DFT results

Calculations on ZrS<sub>3</sub> (Cmcm) with rev-vdW-DF2 yield an atomic volume of 21 Å3/atom.